{"formula": "silicon", "case": "N-Sn pair (N_i–Sn_Si), charge 0, Cs symmetry, local vibrational mode: the 2nd highest of 3", "xc": "DFT-r2SCAN", "Δω_harm (¹⁴N → ¹⁵N at the defect N) [cm-1]": -19.3, "change in harmonic wavenumber when one silicon-28 atom 1.73 Å from the defect's nitrogen is replaced by silicon-30 [cm-1]": -4.4}
{"formula": "beta-Si3N4", "sg": "P63/m", "case": "B on Si's site next to C on Si's site, charge +1, Cs symmetry, local vibrational mode: the highest of 4 found about its light atoms, mainly a stretch of N-C", "xc": "DFT-r2SCAN", "remark": "further local modes may be missing", "Δω_harm (¹²C→¹³C at defect C) [cm-1]": -31.1, "isotopic shift in harmonic frequency on replacing ¹⁴N with ¹⁵N at a site 1.38 Å from the defect's C [cm-1]": -9.1}
{"formula": "α-quartz SiO2", "sg": "P3221", "case": "C on Si's site next to interstitial Cu, charge +1, C2 symmetry, local vibrational mode: the 3rd highest of 4, in a phonon gap", "xc": "DFT-r2SCAN", "remark": "its lab check passed, but had no case like this; the structure may be metastable in r2SCAN", "Δω_harm (¹²C→¹³C at defect C) [cm-1]": -9.2}
{"formula": "2H-tungsten diselenide", "sg": "P63/mmc, hexagonal", "case": "Nb-N pair (Nb_W–N_Se), 2H polytype, at the measured lattice, charge 0, Cs symmetry, local vibrational mode: the highest of 3", "xc": "DFT-r2SCAN", "Δω_harm (¹⁴N → ¹⁵N at the defect N) [cm-1]": -19.6}
{"formula": "monoclinic hafnia", "sg": "P21/c, monoclinic", "case": "H-F pair (H_i–F_O), charge 0, at a 3-fold site of O, C1 symmetry, local vibrational mode: the highest of 3", "xc": "DFT-r2SCAN", "Δω_harm (H→D at the defect) [cm-1]": -406.1, "harmonic isotopic frequency ratio ω_H/ωD (D substituted for the H atom of the defect)": 1.393}
{"formula": "wurtzite GaN", "sg": "P63mc", "case": "Mg on Ga's site next to Sc on Ga's site, charge -1, Cs symmetry, local vibrational mode: the highest of 3, in a phonon gap", "xc": "DFT-r2SCAN", "remark": "its lab check passed, but had no case like this", "harmonic isotopic frequency shift on replacing ²⁴Mg with ²⁶Mg at the defect's Mg site [cm-1]": -5.8}
{"formula": "4H-silicon carbide", "sg": "P63mc, hexagonal", "case": "H-C pair (H_i–C_Si), 4H polytype, charge -1, Cs symmetry, local vibrational mode: the highest of 3, mainly a stretch of C-H", "xc": "DFT-r2SCAN", "remark": "rough, as the stretch pulls hard on its neighbours", "Δω_harm (H→D at the defect) [cm-1]": -691.9, "harmonic isotopic frequency ratio ω_H/ωD (D substituted for the H atom of the defect)": 1.364, "Δω_harm (¹²C→¹³C at defect C) [cm-1]": -6.6}
{"formula": "IGZO", "sg": "P2/m, monoclinic", "case": "O-Al pair (O_i–Al_Ga), Ga and Zn ordered in rows, charge +2, C1 symmetry, local vibrational mode: the 3rd highest of 5, an asymmetric O-O-O stretch", "xc": "DFT-r2SCAN", "remark": "its lab check passed, but had no case like this", "harmonic wavenumber shift Δν on substituting ¹⁸O for ¹⁶O at the defect's oxygen site [cm-1]": -20.3}